First-principles data

| formula | symmetry | system | method | result |
|---|---|---|---|---|
| NiTaO4 | I41md | (110) surface, 4.6 Å film | PBEsol+DMFT | largest persistent d-electron local moment in the paramagnet 1.018 Bohr magnetons; maximum equal-time d-shell moment 1.367 Bohr magnetons |
| Al3 Cr1 Ge2 La3 | P31m, #157 | - | PBEsol+DMFT | largest persistent d-electron local moment in the paramagnet 3.258 Bohr magnetons; maximum equal-time d-shell moment 3.539 Bohr magnetons |
| Co5 Nb1 | F-43m, #216 | - | PBEsol+DMFT | largest persistent d-electron local moment in the paramagnet 1.380 Bohr magnetons; maximum equal-time d-shell moment 1.781 Bohr magnetons |
| Co1 Nb4 Rh3 | Fmm2, #42 | - | PBEsol+DMFT | largest persistent d-electron local moment in the paramagnet 0.319 Bohr magnetons; maximum equal-time d-shell moment 1.745 Bohr magnetons; ratio of the quasiparticle effective mass to the band mass 1.229 |